FeTaP2I2 (P-6m2), +1.6% biaxial strain in the (0001) plane; vdW-DF-cx; magnetic moment per atom 0.2 μ_B/atom